Simulation summary

## L21 TiFe2Ga, +0.75% biaxial strain in the (001) plane
GGA-PBEsol results
net magnetic moment μ: 0.2 μ_B/atom